Simulation summary

According to r2SCAN+rVV10, a surface Al atom (bonded to 6 Ru and 3 Al, and to Cl of the adsorbate; level with the adsorbate-free surface's top heavy atom) beside reacted SiCl4 (split into Cl2Si (on Ru) and 2 × Cl (on Al and Ru)) on bare RuAl(110) (coverage 1.00 per nm²) (remark: other products may be lower) has a length of the shortest aluminum–ruthenium bond of 2.51 Å, an Al-Ru bond length (max) of 2.67 Å, a smallest bonded Al–Al distance of 2.93 Å, a length of the longest aluminum–aluminum bond of 2.95 Å and a surface–adsorbate Al–Cl bond length of 2.39 Å.